Computed values

Task: estimate the r2SCAN+U result for Ba2MnTiO6 [R-3m] (at 600 K).
Answer: 50% quantile of the κL-weighted phonon frequency distribution for a 100 nm grain size 68 cm-1 and 90% quantile of the κL-weighted phonon frequency distribution for a 100 nm grain size 314 cm-1

Q: What does DFT (r2SCAN) give for NaCl-type TbN (at a temperature of 600 K)?
A: The 50% quantile of the κL-weighted phonon frequency distribution for a 100 nm grain size is 125 cm-1 and the 90% quantile of the κL-weighted phonon frequency distribution for a 100 nm grain size is 351 cm-1.

Q: What does r2SCAN+rVV10 give for hexagonal MnMoSe4 [P-6m2, hexagonal] (at a temperature of 600 K)?
A: The 50% quantile of the κL-weighted phonon frequency distribution for a 100 nm grain size is 72 cm-1 and the 90% quantile of the κL-weighted phonon frequency distribution for a 100 nm grain size is 126 cm-1.

Q: What does DFT (r2SCAN) give for cubic Co5PtS8 [F-43m, cubic] (at a temperature of 600 K)?
A: The 50% quantile of the κL-weighted phonon frequency distribution for a 100 nm grain size is 67 cm-1 and the 90% quantile of the κL-weighted phonon frequency distribution for a 100 nm grain size is 219 cm-1.

Task: estimate the r2SCAN+U result for triclinic CoMnP2O7 [P1, triclinic] (at a temperature of 300 K).
Answer: 50% quantile of the κL-weighted phonon frequency distribution for a 100 nm grain size 127 cm-1 and 90% quantile of the κL-weighted phonon frequency distribution for a 100 nm grain size 401 cm-1

Q: What does r2SCAN+rVV10 give for hexagonal Sr2Ag2SbP [P-6m2, hexagonal] (at a temperature of 600 K)?
A: The 50% quantile of the κL-weighted phonon frequency distribution for a 100 nm grain size is 46 cm-1 and the 90% quantile of the κL-weighted phonon frequency distribution for a 100 nm grain size is 137 cm-1.

Q: What does DFT (r2SCAN) give for monoclinic Gd2Si2O7 [C2/m, monoclinic] (at a temperature of 300 K)?
A: The 50% quantile of the κL-weighted phonon frequency distribution for a 100 nm grain size is 79 cm-1 and the 90% quantile of the κL-weighted phonon frequency distribution for a 100 nm grain size is 324 cm-1.

Task: estimate the r2SCAN+rVV10 result for monoclinic Nb2NiSe2S4 [C2/m, monoclinic] (at a temperature of 300 K).
Answer: 50% quantile of the κL-weighted phonon frequency distribution for a 100 nm grain size 72 cm-1 and 90% quantile of the κL-weighted phonon frequency distribution for a 100 nm grain size 171 cm-1